Calculated properties

[r²SCAN] GdNiGeH₂ (P6₃/mmc, #194) (remark: the magnetic order is undecided): magnetic moment = 0.00 μB per atom
[rev-vdW-DF2] NaZn₂As₂ (I4/mmm, #139): magnetic moment = 0.00 μB per atom
[GGA-PBEsol] AgTeSe (P3̄m1, #164): magnetic moment = 0.00 μB per atom
[r2SCAN+rVV10] HgZnAsO4 (P-1): magnetic moment = 0.00 μB per atom
[r2SCAN+rVV10] PbICl₃ (C2/m, #12): magnetic moment = 0.00 μB per atom
[r²SCAN] Na₂Sm₃O(BO₃)₃ (Cm, #8) (remark: 4f moments left out): magnetic moment = 0.00 μB per atom
[HSE06] Lu2Si2O7 (C2/m): magnetic moment = 0.00 μB per atom
[r²SCAN] Ni₄Ga₃ (R3̄, #148): magnetic moment = 0.00 μB per atom